Computed values

Calculations on one NH3 molecule in hydrogenated amorphous silicon, with 10% H (modelled as H12Si108) (at one cell's bottleneck, in a ring of 12 Si atoms, centred 2.25 Å from the nearest atom of the undisturbed glass, closest contact H to H 1.79 Å, at the transition state) with r2SCAN+rVV10 (remark: a learned potential made the glass; bonds of the glass change; for the intact gas, which may also react with the glass; another electronic state may be lower; a lower path may be missing) yield a 7th highest harmonic normal-mode frequency of the gas species with the glass network fixed of 590 cm-1, a 8th highest harmonic normal-mode frequency of the gas species with the glass network fixed of 500 cm-1, a 9th highest harmonic normal-mode frequency of the gas species with the glass network fixed of 370 cm-1, a 10th highest harmonic normal-mode frequency of the gas species with the glass network fixed of 310 cm-1 and a 11th highest harmonic normal-mode frequency of the gas species with the glass network fixed of 250 cm-1. Calculations on one impact of a neutral 35 eV Ar atom on free sheet of graphene (incident along the normal, aimed at a point 0.1 Å from the middle of the widest gap between the top atoms, on a line that passes 1.32 Å from C at the top and 1.36 Å from C at the top, slab at 0 K, at the moment of the greatest force on the projectile) with PBEsol on r2SCAN geometries (remark: not checked against measurements; one trajectory, not a mean) yield a PE vs. resting slab + distant projectile of 17.60 eV. Calculations on an intermediate of the gas-phase ligand exchange RhCl(CO)2 + Zn(C2H5)2 → Rh(C2H5)(CO)2 + Zn(C2H5)Cl (singlet, with both the old and the new bonds) with ωB97M-V//ωB97X-D3(BJ) (remark: not checked against measurements) yield a H(298 K) − ΣH(free reactants, 298 K) of -160.0 kJ mol⁻¹. Calculations on polar orthorhombic (Pca21) ZrO2 with La on 6.25% of the cation sites, Y on 6.25% of the cation sites and compensating vacancies on 3.12% of the O sites (stress-free, one quasi-random Zr28La2Y2O62 cell, uniform polarization reversal through the tetragonal structure) with HSE06 on r2SCAN+rVV10 geometries (remark: not checked against measurements; the polar phase is strongly distorted; the tetragonal structure is distorted; the reversed state isn't stable) yield an activation energy to reach the tetragonal phase of 11.5 meV per formula unit. Calculations on the elementary step SiI2CH2CHCH2* → CH2CHCH2* + SiI2* on NiSi(111) with mixed Ni/Si termination with harmonic transition-state theory on rev-vdW-DF2 (remark: this method missed its lab check on barriers; the surface itself rearranges; a bond is so stretched that an adsorbate may be little more than its pieces; no saddle was found on the path) yield a log10 of the reverse rate coefficient in s⁻¹ per surface site at 300 °C, for unit coverages of the reacting species of -2.2. Calculations on an O atom (neighbours Ga at 1.90 Å (which has 3 O), Ga at 1.94 Å (5 O), Ga at 1.97 Å (4 O); 1.97 Å from the defect) at an O vacancy (charge +1; the missing O was bonded to 2 Ga and 1 Zn; nearest metals Ga at 1.1 Å, Zn at 2.1 Å, Ga at 2.8 Å, Ga at 3.0 Å and Ga at 3.2 Å) in InGaZnO4 (amorphous) with DFT-r2SCAN (remark: not checked against measurements; a learned potential made the glass; this form is never the stable one in HSE06) yield a ¹⁷O isotropic hyperfine coupling constant of -56.5 MHz, a ¹⁷O hyperfine principal value (smallest in magnitude) of -42.5 MHz, an intermediate-magnitude principal component of the oxygen-17 hyperfine interaction of -43.2 MHz and a ¹⁷O hyperfine principal value (largest in magnitude) of -84.0 MHz. With DFT (LDA), we obtain for tetragonal (P42/nmc) ZrO2 with Y on 12.5% of the cation sites and Nb on 12.5% of the cation sites (stress-free, one quasi-random Zr24Y4Nb4O64 cell) (remark: not checked against measurements) a shortest lattice parameter of the pseudocubic cell of 5.055 angstrom, a second-longest pseudocubic lattice parameter of 5.074 angstrom and a longest pseudocubic lattice constant of 5.114 angstrom. With HSE06 on r2SCAN geometries, we obtain for an In atom (neighbours O at 2.06, 2.08, 2.14, 2.19 and 2.20 Å; nearest metal In at 3.19 Å; 2.48 Å from the defect) at interstitial H (charge 0; as H on metal; nearest metals Zn at 1.7 Å, In at 2.1 Å, In at 2.5 Å, Zn at 2.9 Å and Zn at 3.0 Å) in a-In-Zn-O (cation ratio In:Zn = 1:2) (remark: a learned potential made the glass; the structure isn't a minimum in HSE06; this method's Ga and In couplings were 30 to 70% too small in two measured radicals; the isotropic part lacks core polarization; this form is never the stable one in HSE06) a Fermi contact term for ¹¹⁵In of -71.4 MHz, a ¹¹⁵In hyperfine coupling tensor principal component (smallest in magnitude) of -68.9 MHz, a ¹¹⁵In HFCC (intermediate-magnitude principal component) of -71.5 MHz and a principal value of A(¹¹⁵In) with the largest magnitude of -73.8 MHz.